Task: estimate the r²SCAN result for a Zn atom (bonded to 5 O; 3.85 Å from the defect) at an O vacancy holding one H (charge -1; as H on metal; the missing O was bonded to 2 Ga and 2 Zn; nearest metals Ga at 1.8 Å, Zn at 2.2 Å, Ga at 2.4 Å, Zn at 3.3 Å and Ga at 3.6 Å) in amorphous phase of In-Ga-Zn-O with 1:3:2 cation stoichiometry (remark: not checked against measurements; a learned potential made the glass; metals trap two of the electrons, and in HSE06 such forms are almost never as stable as charge +1; without the cell's charged background, about 0.2 eV higher per unit of positive charge; with the core hole its sign may differ).
Answer: initial-state Zn 1s core-level shift (CLS) from the mean Zn binding energy in the defect-free film -0.16 eV and initial-state Zn 1s core-level binding energy shift relative to the same atom in the defect-free structure -0.13 eV

Q: What does PBEsol give for an isolated Sn adatom at the B-type step (triangular microfacet) on Ru(0001) (remark: the same calculation in r2SCAN+rVV10 missed its lab check on metal adatoms)?
A: The adatom adsorption energy at the lower step edge, referenced to the isolated atom (negative if bound) is -5.555 eV.

Task: estimate the r2SCAN+rVV10 result for the reaction O-Si(SiCl3)Cl2* + N2H4 → O-Si(SiCl3)Cl(NHNH2)* + HCl (co-reactant's ligand exchange; following O-H* + Si2Cl6 → O-Si(SiCl3)Cl2* + HCl; the grafted Si is bonded to one O of the surface; SiCl3 = trichlorosilyl) on α-cristobalite SiO₂(101) surface with 4.9 single silanol groups/nm² (cell area 1.63 nm²) (remark: the saddle covers only part of the step).
Answer: change in outward dipole moment per cell from the initial surface to the transition state 0.40 e Å, net charge on the reacting Si atom from Hirshfeld population analysis of the transition state 0.38 e, net charge on the reacting Cl atom from Hirshfeld population analysis of the transition state -0.30 e, net charge on the reacting N atom from Hirshfeld population analysis of the transition state -0.06 e and net charge on the reacting H atom from Hirshfeld population analysis of the transition state 0.09 e

Task: estimate the PBEsol at r2SCAN's lattice result for B on Ga's site next to P on N's site in wurtzite GaN (P63mc) (charge 0, Cs symmetry, local vibrational mode: the 3rd highest of 7, mostly of atoms other than the defect's B, in a phonon gap) (remark: its lab check passed, but had no case like this).
Answer: harmonic wavenumber ν̃ 452 cm⁻¹

Task: estimate the CCSD(T)//ωB97X-D3(BJ) result for gaseous Co(SiH3)(CO) (name: carbonyl(silyl)cobalt) (remark: not checked against measurements).
Answer: adiabatic IP (cation undergoes rearrangement) 7.42 eV

Task: estimate the r²SCAN result for AlSb (F-43m) with C on 6.25% of the Sb sites (1.1×10²¹ cm⁻³) (periodic array of neutral dopants, at the undoped r2SCAN+rVV10 lattice, no spin-orbit coupling) (remark: the same calculation in HSE06 missed its lab check).
Answer: calculated dopant-induced band-gap change ΔEg between host-derived band edges -0.118 eV

Task: estimate the ωB97X-D3(BJ) result for the transition state for the gas-phase protolysis reaction GeHI₃ + HI → GeI₄ + H₂ (via the spin-singlet route).
Answer: Ge-H distance (breaking bond) 1.78 Å, Mayer bond order for the Ge-H bond being cleaved 0.38, H-I distance (breaking bond) 2.05 Å, Mayer bond order for the H-I bond being cleaved 0.30, bond-forming Ge···I distance 2.96 Å and Mayer bond order of the forming Ge-I bond 0.58

Q: What does r²SCAN give for an H atom (neighbours Ga at 1.55 Å (which has 3 O); nearest O at 2.75 and 2.77 Å) at an O vacancy holding one H (charge -1; as H on metal; the missing O was bonded to 2 In and 1 Ga; nearest metals In at 1.6 Å, In at 2.1 Å, Ga at 2.4 Å, Zn at 3.6 Å and In at 3.9 Å) in amorphous In-Ga-Zn oxide (In:Ga:Zn = 10:1:1) (remark: such values missed their lab check, which had only other elements; a learned potential made the glass; it may ionize in a larger cell; metals trap two of the electrons, and in HSE06 such forms are almost never as stable as charge +1)?
A: The C_Q(²H) is 0.077 MHz and the electric field gradient asymmetry parameter is 0.01.

Q: What does transition-state theory on r2SCAN+rVV10 with PBEsol's prefactor give for Re/Pd(111) (single adatom) (remark: this method missed its lab check on barriers; functionals disagree on its spin; the slab's magnetism may be an artefact)?
A: The per-path rate constant for hopping in the lowest-barrier direction at 25 °C is 1.3e+11 s⁻¹.

Task: estimate the r²SCAN result for monolayer α-In₂Se₃-type AlInSe₃ whose planes run Se, Al, Se, In, Se from the bottom (a polar AbBaC stacking with its lattice relaxed independently, compared with the polar form whose tetrahedral metal is at the bottom) (remark: not checked against measurements).
Answer: ΔE_tot w.r.t. the polar polymorph -3.73 meV per 5-atom cell

Task: estimate the r2SCAN ΔSCF on r2SCAN+rVV10 geometries result for a surface In atom (bonded to 3 As, and to N of the adsorbate; level with the adsorbate-free surface's top heavy atom) beside the adsorbed product of the step SiH3(NiPr2) → SiH3* + NiPr2* on clean (110) surface of InAs (adsorbed at a surface density of 0.64 × 10¹⁴ per cm²) (remark: its lab check passed, but had no case like this; its calibration, in a metal, may not carry over; the product may have lower forms).
Answer: EB(In 3d5/2) (adsorbate-free surface E_vac = 0, calibrated to one experimental line) 448.77 eV

Task: estimate the HSE06-D3(BJ)//r2SCAN+rVV10 result for the reaction O-ZnCl* + H2O → O-Zn(OH)* + HCl (co-reactant's ligand exchange; following O-H* + ZnCl2 → O-ZnCl* + HCl; the grafted Zn is bonded to one O and one OH of the surface) on hydroxylated wz-ZnO(0001) at a bridging-OH density of 5.6 nm⁻² (cell area 1.08 nm²) (remark: not checked against measurements; other bonds change too; the polar slab has an unscreened field; the reference surface relaxed to a lower form; the surface rearranged as it relaxed).
Answer: ΔE from infinitely separated reactants to infinitely separated products 1.14 eV

Q: What does LAK on r2SCAN geometries give for an In atom (bonded to 6 O; 3.91 Å from the defect) at interstitial H (charge -1; as a hydroxyl; nearest metals Zn at 2.2 Å, In at 2.4 Å, In at 2.6 Å, In at 2.8 Å and Ga at 3.3 Å) in amorphous phase of In-Ga-Zn-O with 2:3:1 cation stoichiometry (remark: such values missed their lab check, which had only other elements; a learned potential made the glass; metals trap two of the electrons, and in HSE06 such forms are almost never as stable as charge +1)?
A: The ¹¹⁵In quadrupolar coupling constant C_Q is -155 MHz.

Task: estimate the LAK on r2SCAN geometries result for an O atom (bonded to 3 In and 1 Ga; to 2 In and 1 Ga without the defect; 3.03 Å from the defect) at interstitial H (charge -1; as H on metal; nearest metals Zn at 1.7 Å, In at 1.9 Å, Zn at 2.5 Å, Ga at 2.9 Å and In at 3.2 Å) in amorphous phase of In-Ga-Zn-O with 5:1:3 cation stoichiometry (remark: such values missed their lab check; a learned potential made the glass; usually not the lowest form at this charge).
Answer: ¹⁷O quadrupolar coupling constant C_Q 3.67 MHz

Q: What does DD-r2SCAN give for Sn_P in zinc-blende gallium phosphide (F-43m) (minimum-energy configuration at every charge state) (remark: not checked against measurements)?
A: The relaxation volume ΔV_rel of the 0 charge state is 15.5 Å3, the dE_f/dε for biaxial strain in the (001) plane, tension positive, q = 0 is -100 meV/%, the dE_f/dε for uniaxial stress ∥ [110] (ε > 0 in tension, q = 0, min. over orientations) is -71 meV/% and the dE_f/dε for uniaxial stress ∥ [110] (ε > 0 in tension, q = 0, max. over orientations) is -27 meV/%.

Task: estimate the HSE06 result for an O vacancy near the interface of GeO2 on Ge(001) (5.1 Å into the amorphous GeO2 from interface 2, total charge 0, reaction: Ge-Ge + H2O → Ge-OH + H-Ge) (remark: one path at one site in one model; may include a change elsewhere in the stack; not checked against measurements).
Answer: initial-state energy, EIS, with the lone neutral site and H₂O in the gas phase as the energy zero -0.29 eV, saddle-point energy relative to the neutral site and H₂O at infinite separation 0.27 eV and energy of the final state with respect to the neutral site plus free H₂O -1.00 eV

Q: What does DD-RSH-CAM give for interstitial P in ScAl7N8 (Cm) (an ordered alloy) (remark: a lower state may be missing; this method missed its lab check)?
A: The transition level (3+/0) above Ev is 2.89 eV and the transition level (3+/0) below Ec is 3.11 eV.

Q: What does r2SCAN+rVV10 give for a vacuum-separated ZrO₂ (100) slab containing 6 cation planes and constructed from the nonpolar orthorhombic structure (space group Pbcn) (indexed with a = 5.0 Å, b = 5.6 Å, c = 5.2 Å, coverage of 1 HF per 29 Å² on each surface) (remark: not checked against measurements; the Pbcn crystal isn't quite a minimum; sensitive to the arrangement of H; the k-mesh can miss a band edge)?
A: The bulk-referenced electron affinity (average of the two surfaces) is 3.38 eV.

Q: What does r²SCAN give for cubic BN (F-43m) with O on 3.12% of the N sites (2.7×10²¹ cm⁻³) (periodic array of neutral dopants, at the undoped r2SCAN lattice, no spin-orbit coupling) (remark: not checked against measurements)?
A: The electron–dopant scattering potential (rms matrix element × cell volume) for states 1.74 Å⁻¹ apart and 0.00 eV from the band edge is 87 eV Å³.

Task: estimate the HSE06 on r2SCAN geometries result for an O atom (bonded to 4 Zn; 3.85 Å from the defect) at interstitial H (charge -1; as H on metal; nearest metals Zn at 1.6 Å, Zn at 1.7 Å, Zn at 2.7 Å, Zn at 2.9 Å and Zn at 3.0 Å) in a-GaZnO (Ga:Zn = 1:5) (remark: such values missed their lab check; a learned potential made the glass; usually not the lowest form at this charge; includes a lasting rearrangement of the glass).
Answer: ¹⁷O quadrupolar coupling constant C_Q -2.86 MHz

Task: estimate the RPBE on r2SCAN geometries result for the recoil ejection of OH from the surface of hydroxylated MgO(111), with 13.1 bridging OH per nm² (OH recoiling as a unit along the outward normal, bound to the surface by 3 O–Mg bonds, its O initially 0.96 Å below the uppermost atom, 0.91 nm² supercell at 0 K) (remark: not checked against measurements).
Answer: frozen-fragment dissociation energy for loss of neutral OH 5.23 eV

Task: estimate the HSE06-D3(BJ)//r2SCAN+rVV10 result for the etch step (*Si)3SiBr + MeOH(g) → (*Si)3Si(OCH3) + HBr(g) (MeOH replacing Br) on Si(111) with a monolayer of Br (one on each outermost Si atom) (cell area 1.15 nm²) (remark: its k-points omit Γ, so the gap may be too wide).
Answer: calculated thin-slab energy gap before the reaction step, taking surface states into account 1.71 eV, highest occupied level of the slab relative to the vacuum level before reaction -6.01 eV, E_LUMO − E_vac of the slab before reaction -4.29 eV, calculated thin-slab bandgap (transition state, surface states included) 1.77 eV, calculated gap between the highest occupied and lowest unoccupied levels of the thin slab, surface states included, after the step and loss of any gaseous product 1.73 eV and slab HOMO energy vs. vacuum after reaction, with any gas-phase product removed -5.80 eV

Task: estimate the r²SCAN result for a Zn atom (bonded to 4 O; 3.95 Å from the defect) at two interstitial H from a split H2 (charge 0; as one H on metal and a hydroxyl; the metals nearest to either H are Zn at 1.7 Å, Zn at 1.7 Å, Zn at 2.3 Å, Zn at 2.4 Å and Zn at 2.6 Å) in a-InZnO (In:Zn = 1:5) (remark: not checked against measurements; a learned potential made the glass; with the core hole its sign may differ).
Answer: initial-state Zn 1s core-level shift (CLS) from the mean Zn binding energy in the defect-free film -0.02 eV and initial-state Zn 1s core-level binding energy shift relative to the same atom in the defect-free structure -0.07 eV

Task: estimate the LAK with a full core hole on r2SCAN geometries result for an O atom (of a hydroxyl; neighbours In at 2.07 Å (which has 5 O), In at 2.30 Å (6 O), In at 2.47 Å (6 O); H at 1.010 Å; 1.01 Å from the defect) at interstitial H (charge +1; as a hydroxyl; nearest metals In at 2.6 Å, Zn at 2.6 Å, In at 2.6 Å, In at 2.7 Å and In at 3.2 Å) in amorphous In-Zn oxide (In:Zn = 1:1) (1 eV broadening, energy scale calibrated to ZnO's measured peak) (remark: such values missed their lab check; a learned potential made the glass).
Answer: O K-edge XANES onset energy at σ = 0.25 Mb 532.46 eV, intensity-weighted mean energy of the O K-edge absorption (528–548 eV) 539.66 eV, energy position of peak 1 of 3 in the O K-edge X-ray absorption near-edge structure 535.6 eV, O K-edge absorption peak energy (2nd of 3 peaks) 539.9 eV and O K-edge absorption peak energy (3rd of 3 peaks) 541.7 eV

Q: What does LAK with a full core hole on r2SCAN geometries give for an O atom (neighbours Ga at 1.82 Å (which has 5 O), Ga at 1.82 Å (4 O), Ga at 1.93 Å (5 O)) in Ga₂O₃ in the amorphous phase (undefected host, quenched structure no. 7, broadening width 1 eV, energies corrected to reproduce the experimental peak in ZnO) (remark: such values missed their lab check; a learned potential made the glass)?
A: The O K-edge XANES onset energy at σ = 0.25 Mb is 533.12 eV, the intensity-weighted mean energy of the O K-edge absorption (528–548 eV) is 539.19 eV, the energy position of peak 1 of 3 in the O K-edge X-ray absorption near-edge structure is 534.5 eV, the O K-edge absorption peak energy (2nd of 3 peaks) is 538.1 eV and the O K-edge absorption peak energy (3rd of 3 peaks) is 543.7 eV.

Task: estimate the DD-PBE0 on HSE06 geometries result for C_O-La_Hf in m-hafnium oxide (charge -2, spin 1/2, on the O site with 4 Hf at a mean 2.20 Å, about C1 symmetry, nucleus: O with 2 Hf at 1.97 to 2.05 Å and 1 La at 2.27 Å, 4.43 Å from the atom with the most spin).
Answer: isotropic part of the ¹⁷O hyperfine tensor -10.2 MHz, ¹⁷O dipolar hyperfine coupling T (A∥ = a_iso + 2T) -2.15 MHz, quadrupolar coupling constant χ of oxygen-17 1.61 MHz and site spin magnetisation (Voronoi-cell integration) 0.013 electrons

Task: estimate the harmonic transition-state theory on optB88-vdW//rev-vdW-DF2 result for the reaction SiH4* → SiH3* + H* on Si-terminated NbSi2(10-12) precovered with 5.2 I per nm² (1.53 nm² cell) (remark: the same calculation in rev-vdW-DF2 missed its lab check on clean surfaces' barriers; the layer rearranges into a higher form than its reference, and a lower one may exist; an adsorbed state may be short-lived; the surface itself rearranges).
Answer: log10(k_rev/s⁻¹) at 300 °C, per site at unit coverages 5.2

Q: What does RPBE//rev-vdW-DF2 give for the reaction SiI2CH3* → SiICH3* + I* on Si-terminated C49-TiSi2(021) (axes a < c < b) (remark: not checked against measurements)?
A: The energy change of the surface reaction, each species adsorbed on its own is -0.63 eV.

Task: estimate the PBEsol ΔSCF on HSE06 geometries result for a Si atom (bonded to 2 O at 1.63 to 1.64 Å and 2 Si at 2.32 to 2.36 Å; 5.8 Å from the defect's centre; 0.5 Å into the Si from the Si/SiO2 interface at the channel's upper face) at interstitial H (charge -1; 2.8 Å into the amorphous SiO2 from the Si/SiO2 interface at the channel's upper face) in a stack of ZrO₂/SiO₂/(001) Si heterostructure (remark: atoms' shifts narrowly missed their lab check; one small model of the interface; atoms move off their sites; the frozen core made Si's shifts 12% too large in test molecules).
Answer: Si 2p core-level shift relative to the same atom in the defect-free structure -0.03 eV, Si 2p core-level shift in the initial-state approximation, with respect to the same atom in the absence of the defect -0.04 eV and final-state term of ΔEB(Si 2p) relative to the same atom in the defect-free model 0.01 eV

Q: What does ωB97M-V/SMD//B3LYP-D4 give for the second intermediate in the aqueous cleavage of the Si-O bond of Si(OH)3-OGe(OH)3 (a cluster model of SiGe's oxide) by HF2⁻ with NH4⁺ (3 further explicit waters, etchant at 1 mol/L, its parts already together, associative path; at this point: adduct)?
A: The Si-O Wiberg bond order (bond to the leaving group) is 0.39, the intrinsic atomic orbital partial charge on the central silicon atom is 1.93 e, the q_IAO(leaving O) is -0.83 e and the Wiberg bond order (WBO) of the new silicon–fluorine bond is 0.52.

Task: estimate the r2SCAN+rVV10 on rev-vdW-DF2 geometries result for an ordered monolayer of the carboxylic acid C7HF5O2 (R-COOH → RCOO* + ½ H2, R = pentafluorophenyl) on bare Al(111) (4.15 molecules per nm², 2 per cell) (remark: not checked against measurements; a thicker slab binds a little more weakly).
Answer: grafting energy per molecule from the vapour onto the ungrafted surface (favourable when negative) -2.40 eV

Q: What does ωB97M-V/SMD//B3LYP-D4 give for the aqueous reaction with reactants H₃PO₄ and Hf(OH)₃(OHfF₃) and products P(O)(OH)₂(OHfF₃) and Hf(OH)₄ (in pure water, 1 M undissociated molecules, continuum solvation only) (remark: checked against only a few measurements)?
A: The ΔG_rxn at 25 °C is 1.5 kJ mol⁻¹ and the electronic reaction energy is 4.1 kJ mol⁻¹.